WMoSTe<sub>3</sub> in No. 156; rVV10; computed bandgap 0.34 eV
Ba<sub>2</sub>TiTaO<sub>6</sub> in No. 123, -2% (110) biaxial strain; PBEsol; cell volume per atom 12.9 Å3/atom
TiSi2O6 in C222, P2 order with 33% unlike pairs; AM05+U; computed bandgap 3.89 eV
indium(III) fluoride in No. 221, -1.2% (001) biaxial strain; LDA (remark: doubtful); hole effective mass (harmonic mean over directions) 2.857 m₀
Ba2ZrTiO6 in Fm-3m; WC; electron band mass 0.58 m₀
HfFeSe in No. 216, uniaxial strain ε = +1.2% along [111]; PBEsol; cell volume per atom 15.8 Å3/atom
Mg<sub>2</sub>CdZnO<sub>4</sub> in No. 156, pressurized to 3 GPa; PBE+U; cell volume per atom 13.0 Å3/atom
HgTe in P3221; PBEsol; B<sub>0</sub> 32 GPa; vs expt.: HgTe (F-43m): bulk modulus 47.59 GPa
InLu<sub>3</sub>O<sub>6</sub> in No. 6; PBE; formation energy from the elements -2.92 eV atom⁻¹
zinc-blende indium(III) phosphide in No. 216; PBE0; computed bandgap 1.73 eV; vs expt.: band gap 1.35 eV (300 K)
MgCd<sub>2</sub>ZnO<sub>4</sub> in No. 6, +1.6% (100) biaxial strain; PBEsol; maximum distance from Cd to its first-shell neighbors 2.280 Å; strain along the (100) plane normal -3.511 %
TiVS4, sheet; PBE (remark: doubtful: it includes the strain energy of another functional's geometry); formation energy from the elements -1.04 eV atom⁻¹